## Ag3Au4 (No. 139)
r2SCAN results
Ag 4d orbital occupancy per atom: 9.9
occupied Ag 4d band center relative to the Fermi level: -4.64 eV
Au 5d orbital occupancy per atom: 9.8
occupied Au 5d band center relative to the Fermi level: -4.24 eV

## C10H15LiO2S (No. 2)
r2SCAN+rVV10 results
H 1s orbital occupancy per atom: 0.7
normalized first moment of the occupied H 1s projected density of states about the VBM: -5.54 eV
C 2p orbital occupancy per atom: 2.9
normalized first moment of the occupied C 2p projected density of states about the VBM: -4.73 eV
O 2p orbital occupancy per atom: 4.4
normalized first moment of the occupied O 2p projected density of states about the VBM: -4.35 eV

## CsRbAu2Se2 (No. 38)
r2SCAN+rVV10 results
Se 4p orbital occupancy per atom: 4.9
normalized first moment of the occupied Se 4p projected density of states about the VBM: -2.41 eV

## cubic perovskite CsEuF3
r2SCAN results
F 2p orbital occupancy per atom: 5.6
occupied F 2p band center relative to the Fermi level: -7.64 eV

## ErMnSn2 (No. 55)
r2SCAN results
Sn 5p orbital occupancy per atom: 3.0
occupied Sn 5p band center relative to the Fermi level: -2.79 eV

## Pd8BBi2 (No. 12)
r2SCAN results
Bi 6p orbital occupancy per atom: 3.1
occupied Bi 6p band center relative to the Fermi level: -3.89 eV

## AgZnGa4 (No. 13)
r2SCAN results
Ga 4p orbital occupancy per atom: 2.2
occupied Ga 4p band center relative to the Fermi level: -4.03 eV

## Ba2TaMoO6 (No. 225)
r2SCAN+U results
O 2p orbital occupancy per atom: 5.0
normalized first moment of the occupied O 2p projected density of states about the VBM: -3.81 eV